Simulation summary

Q: What does vdW-DF-cx give for a (0 1 0)-oriented TaTi5N6 surface (C2/m) (9.0 Å film)?
A: The work function is 2.81 eV.

Task: estimate the EAM (force field) result for Cu7Ag2 (R-3).
Answer: lowest optical phonon at the zone centre (negative if imaginary) 77.96 cm⁻¹